At the PBE+D3(BJ) level, antiperovskite Sr₃PbO (#221) shows a compression modulus of 47 GPa.

At the PET-MAD-S 1.6 (machine-learned potential) level, PdPt₃Ge₂Si₂ (#6) shows a compression modulus of 152 GPa.

According to SevenNet-l3i5 (machine-learned potential), zinc-blende HgSe has a compression modulus of 43 GPa. Experiment gives HgSe (F-43m) a bulk modulus of 50 GPa (zincblende).

According to DFT-PBEsol, W₂Cr₅ (#12) has a compression modulus of 286 GPa.

At the DFT-PBE level, Ag (#225) shows a compression modulus of 91 GPa. As measured, Ag (Fm-3m) has a bulk modulus of 100.7 GPa (300 K).

According to SevenNet-0 (machine-learned potential), ScInAl₂N₄ (#10) has a compression modulus of 207 GPa.

At the DFT-PBE level, Zr₁₂MnNiTe₄ (#189) shows a compression modulus of 114 GPa.

According to DFT (r2SCAN), AgCuNiSn (#216) has a compression modulus of 132 GPa.

At the DFT (r2SCAN) level, SnGeTi₂O₈ (#47) shows a compression modulus of 229 GPa.

At the PET-MAD-S 1.6 (machine-learned potential) level, CsKSe₃ (#36) shows a compression modulus of 15 GPa.

At the PET-OMat-S (machine-learned potential) level, MgCdZn3Se5 (Imm2) shows a compression modulus of 51 GPa.

According to DFT-PBEsol, Au₆AsPS₆ (#146) has a compression modulus of 35 GPa.

At the MACE-MPA-0 (machine-learned potential) level, Ni₃In₂Bi₂ (#12) shows a compression modulus of 62 GPa.

According to MACE-MPA-0 (machine-learned potential), rock-salt NbC (Fm-3m) has a compression modulus of 335 GPa. In the lab, NbC (Fm-3m) shows a bulk modulus of 311 GPa (NaCl type).

At the PET-OMat-S (machine-learned potential) level, Ti₈Mn₄BeOs₃ (#221) shows a compression modulus of 180 GPa.

At the PET-OMat-S (machine-learned potential) level, Hf₄Ti₂C₃N₃ (#12) shows a compression modulus of 239 GPa.